DFT results

When Ba2YAgO4 [#123] is calculated with WC, the volume per atom is 19.8 Å³/atom. We ran LDA (VWN) on CoB [#141] (remark: doubtful: it includes the strain energy of another functional's geometry) and found that its relative total energy (Cmcm phase taken as zero) is 25.49 meV per atom. We ran DFT-PBEsol on LiIrS2 [#156] and found that its reciprocal of the direction-averaged inverse hole effective mass is 0.944 m_e, its G_VRH is 20.44 GPa, its VRH-averaged elastic modulus E is 56.35 GPa, its C11 is 178.2 GPa and its C12 is 69.77 GPa. We ran DFT-HSE06 on V6PtNi [Pm-3] (remark: without LO-TO splitting) and found that its highest Γ-point phonon frequency is 295 cm⁻¹. When B4PAsSb2 [#38] (+0.75% equibiaxial strain in (010)) is calculated with DFT-HSE06, the calculated E_gap is 1.28 eV. When ordered Ge0.75Si0.25 [#156] is calculated with DFT-r2SCAN, the ΔE_f is 0.03 eV/atom. We ran r2SCAN+rVV10 on CsRb2MnO4 [#82] and found that its largest local spin magnetic moment μ_spin is 1.563 μ_B. We ran SCAN on L1₂-ordered Pt3Ag and found that its density of electronic states g(E) within roughly 0.2 eV on either side of the Fermi level is 0.745 states/eV per atom. When AgNa2BiBr6 [#146] is calculated with r2SCAN+D3(BJ)-ATM, the average electron effective mass is 0.80 m_e. When ScVO2Br2 [Pmm2] is calculated with r2SCAN+D3(BJ), the total magnetic moment per atom is 0.33 μB/atom. We ran HSE03+SOC on NaCaCdInBr6 [R3] and found that its volume per atom is 32.7 Å³/atom. We ran DFT-HSE06 on Cd2Ge2As3P [C2] and found that its average electron effective mass is 0.05 m_e.